| formula | symmetry | theory | remark | BSE-calculated cross-section σ at the first peak of the chlorine K-edge NEXAFS spectrum [Mb] |
|---|---|---|---|---|
| Rb2PtCl2F4 | I4/mmm, no. 139 | the Bethe-Salpeter equation for an X-ray absorption spectrum (on r²SCAN's bands) | - | 0.20 |
| cesium hexachlorotitanate | Fm-3m, no. 225 | the Bethe-Salpeter equation for an X-ray absorption spectrum (on r²SCAN's bands) | - | 0.08 |
| Na2TlCl3 | P-3m1, no. 164 | the Bethe-Salpeter equation for an X-ray absorption spectrum (on r²SCAN's bands) | at one of Cl's 2 sites | 0.10 |
| TbMoO4Cl | C2/m, no. 12 | the Bethe-Salpeter equation for an X-ray absorption spectrum (on r²SCAN's bands) | - | 0.16 |
| cesium silver antimony chloride double perovskite | Fm-3m, no. 225 | the Bethe-Salpeter equation for an X-ray absorption spectrum (on r²SCAN's bands) | - | 0.13 |
| Sr6N3Cl2F | P-3m1, no. 164 | the Bethe-Salpeter equation for an X-ray absorption spectrum (on r²SCAN's bands) | - | 0.24 |
| NaBi3O4Cl2 | Amm2, no. 38 | the Bethe-Salpeter equation for an X-ray absorption spectrum (on r²SCAN's bands) | at one of Cl's 2 sites | 0.18 |
| cubic potassium hexachlorotellurate | Fm-3m, no. 225 | the Bethe-Salpeter equation for an X-ray absorption spectrum (on r²SCAN's bands) | - | 0.21 |
| tungsten tetrachloride | C2/m, no. 12 | the Bethe-Salpeter equation for an X-ray absorption spectrum (on r²SCAN's bands) | at one of Cl's 3 sites | 0.11 |